## Rb2Mg8YLuSb8 (C2/m)
rSCAN results
remark: doubtful: it includes the strain energy of another functional's geometry
mixing energy relative to RbMg4LuSb4 and RbMg4YSb4 in the P2/m structure: 0.301 meV per atom